| compound | symmetry | theory | remark | magnetic moment [μB/atom] |
|---|---|---|---|---|
| Bi2O12PbSi3Sr2 | P2_1/m | r2SCAN | - | 0.0 |
| ThZr2O6 | C2/m | r2SCAN | - | 0.0 |
| B2 LuIr | Pm-3m | r2SCAN | - | 0.0 |
| GeMnO10Ti3 | C2/m | r²SCAN+U | - | 0.0 |
| BFe4Pd4 | I4/mmm | r2SCAN | - | 1.4 |
| lambda-praseodymium borate | - | r2SCAN | 4f moments left out | 0.0 |
| NaCaCuSi | Pmmn | r2SCAN | - | 0.0 |
| HfO12P3V | R-3 | r2SCAN | - | 0.0 |